When the point defect Ni_{Fe} in FeNb2B2 (P4/mbm, No. 127) (1 in every 6 substituted) is calculated with r2SCAN, the density of states within about 0.4 eV of the Fermi energy is 0.392 states/eV per atom, the spin polarization near the Fermi level is 6.65 %, the total spin magnetic moment of the cell is 10.51 μB and the largest local spin magnetic moment μ_spin is 2.320 μB.

We ran r2SCAN on the point defect Co_{Zn}⁰ in ZnCoY2 (Fm-3m, No. 225) (32-atom supercell) and found that its avg. 1NN radial relaxation around the defect (+ outward, − inward) is -0.061 Å and its displacement d_max of the most displaced host atom is 0.061 Å.